PBE+D3(BJ) run on VSSe (P3m1), sheet, 1 layer (remark: doubtful) finished: density of states within about 0.2 eV of the Fermi level = 0.887 states/eV per atom
SevenNet-l3i5 (machine-learned potential) run on theta-aluminum(III) oxide(100) surface (C2/m), thickness t = 11.6 Å finished: surface energy = 0.64 J/m2 [measured: Al2O3 (phase not stated): mean surface energy 0.905 J/m² (face)]